Calculated properties

- ScGeSe in P4/nmm, (100) surface, 7.3 Å film: r2SCAN+rVV10 electron affinity χ 4.92 eV
- Ta4AuSiC2 in P-6m2, Cd substituting for Au, 1 in 4: vdW-DF-C09 near-Fermi-level density of states (DOS, window half-width ≈ 0.4 eV) 0.424 states/eV per atom
- Ba3Cu4P4 in P-3m1: DFT-r2SCAN a 4.085 Å, unit-cell parameter c 16.68 Å
- Ta8Co(110) in I4/mmm, No. 139, slab thickness = 6.8 Å: DFT-PBEsol near-Fermi-level density of states (DOS, window half-width ≈ 0.2 eV) 1.146 states/eV per atom
- Ga3AlAs3Sb in Cm: SCAN0 median of the optical transition energies 5.311 eV
- RuIrCo4(010) in Amm2, No. 38, slab thickness = 6.5 Å: DFT-r2SCAN magnetization M 1.42 μB/atom
- Pt7Sn in Fm-3m, Ni substituting for Pt (next to 12 Pt), 1 in 28: DFT-r2SCAN (remark: doubtful) total magnetization of the cell 3.294 μ_B
- Mn11Si5 in Pm-3m, No. 221, As on the Si site (site 1 of 3), 1 out of 10: PBEsol+DMFT largest local d moment surviving at long times in the paramagnet 2.434 μ_B, highest instantaneous on-site magnetic moment of the d electrons 2.848 μ_B
- Tl2HgSe2(010) in Pbam, No. 55, slab thickness = 17.1 Å: DFT-PBEsol theoretical Eg (direct) 0.796 eV
- FrNa2AsS4 in I-42m, (100) surface, 3.6 Å film: r2SCAN+D3(BJ) surface energy γ 0.37 J/m^2
- Ti6V6Mn2Cu in Fmmm, No. 69: DFT-HSE06 near-Fermi-level density of states (DOS, window half-width ≈ 0.4 eV) 0.823 states/eV per atom
- CsCu2Cl2I(100) in P21/m, No. 11, slab thickness = 21.2 Å: DFT-PBEsol electron affinity χ 2.39 eV
- CaPd2SiP in I4mm, No. 107, neutral Si-on-Pd antisite defect, relative to the pure elements, supercell of 25 atoms: DFT-HSE06 (remark: doubtful: it includes the strain energy of another functional's geometry) formation energy 1.89 eV
- ZrInSb2 in Amm2, No. 38, Ti on the Zr site, 1 out of 6: DFT-r2SCAN a 4.314 Å, b-axis lattice constant 4.019 Å, unit-cell parameter c 11.47 Å, average distance from the impurity site to the 9 nearest atoms 3.054 Å, ΔV/V (per-atom volumes) -1.000 %
- NaSr4B3N6 in Im-3m, neutral N vacancy, 28-atom cell: SCAN+rVV10 total magnetization of the cell 0.925 μ_B, largest local spin magnetic moment μ_spin 0.102 μ_B
- HfS2 in I41/amd, No. 141, Sb on the S site, 1 out of 16: DFT-PBEsol theoretical HOMO-LUMO gap 0.000 eV
- Cs2KRhF6(110) in Fm-3m, No. 225, slab thickness = 6.4 Å: DFT-r2SCAN electron affinity χ 2.06 eV
- TeSe2 in C2, neutral Se vacancy, 24-atom cell: r2SCAN+D3(BJ) average outward relaxation of the first-neighbor shell around the defect -0.091 Å, largest displacement of a host atom 0.936 Å
- Ru2Co2NiSi10, film with its surfaces parallel to the (110) planes, about 9 Å thick, orientation given in the ordered crystal's axes, with iridium in place of the outermost cobalt: DFT-PBEsol workfunction 4.91 eV
- Sn2BiSbSe6 in R3, No. 146: r2SCAN0 (remark: doubtful: it includes the strain energy of another functional's geometry) enthalpy of mixing ΔH_mix from the R-3 end members SnBiSe3 and SnSbSe3 0.724 meV per atom
- K2MgSnS4 in I-42m, No. 121: DFT-PBEsol Debye temperature derived from elastic moduli 260.2 K
- MgSc2Co in P4/mmm, No. 123: DFT (LDA) (remark: doubtful: it includes the strain energy of another functional's geometry) formation energy per atom -0.25 eV/atom
- Sc4RhPt2Pd in R-3m, No. 166, Ni on the Pt site, 1 out of 8: BEEF-vdW near-Fermi-level density of states (DOS, window half-width ≈ 0.4 eV) 0.664 states/eV per atom
- LaNiAgSi2(100) in P4/nmm, No. 129, slab thickness = 4.2 Å: WC (remark: doubtful) near-Fermi-level density of states (DOS, window half-width ≈ 0.2 eV) 0.496 states/eV per atom
- PdNi6 in I4/mmm, No. 139, Au on the Pd site, 1 out of 5: DFT-r2SCAN near-Fermi-level density of states (DOS, window half-width ≈ 0.4 eV) 1.191 states/eV per atom, spin polarisation near the Fermi level -73.99 %, total magnetization of the cell 23.67 μ_B, largest local spin magnetic moment μ_spin 0.836 μ_B
- Ag3Cu4 in I4/mmm: DFT (LDA) (remark: doubtful: it includes the strain energy of another functional's geometry) formation energy per atom 0.08 eV/atom
- Rb2MnI6 in Fm-3m, No. 225, neutral I-on-Mn antisite defect, periodic cell with 36 atoms: DFT-PBEsol total magnetization of the cell 10 μ_B, largest local spin magnetic moment μ_spin 3.553 μ_B
- In5P2Sb3 in Cm, No. 8: DFT-r2SCAN a 7.713 Å, b-axis lattice constant 4.453 Å, unit-cell parameter c 18.40 Å
- KZnSb(11-20) in P-6m2, No. 187, slab thickness = 11.2 Å: DFT-HSE06 theoretical Eg (direct) 1.230 eV
- ZrCu9In2 in R-3m, No. 166: BEEF-vdW near-Fermi-level density of states (DOS, window half-width ≈ 0.4 eV) 0.448 states/eV per atom
- HfAuAl in P-6m2, No. 187, neutral vacancy on the Al sublattice, relative to the pure elements, supercell of 36 atoms: SCAN+rVV10 (remark: doubtful: it includes the strain energy of another functional's geometry) formation energy 2.96 eV
- Ti2TaNbN4(100) in I4/mmm, No. 139, slab thickness = 6.5 Å: DFT-r2SCAN workfunction 2.69 eV